Calculated properties

Crystal; System; Method; Remark; Et − Ev (+2/0), a-Si3N4 [eV]
N dangling bond (backed by two Si) with S in place of the N near the interface of SiO2 on Si3N4; z = 4.4 Å into amorphous Si3N4, with z = 0 at interface 1; hybrid DFT (HSE06); "one site in one model; the glass itself may hold the carrier; this method missed its lab check"; 0.23